Calculated properties

P63/mmc BN(0001) on F-43m GaSb(110) | r2SCAN+rVV10 with HSE06 band edges | valence band step from the substrate to the film: -2.12 eV | conduction band step from the substrate to the film: 2.78 eV
SrMg(100) [Pm-3m]/Ga<sub>2</sub>AsP(100) [P-4m2] [zincblende (110)] | r2SCAN+rVV10 (remark: this method failed a lab check: work of separation) | W<sub>sep</sub>: 1.81 J/m2